Compound & Symmetry & Case & Theory & Electronic density of states near the Fermi level (within about 0.4 eV) [states/eV per atom] \\
\hline
Ti3NbN4 & P4/mmm & neutral N vacancy (next to 1 Nb and 5 Ti), 32-atom cell & DFT-r2SCAN & 0.439 \\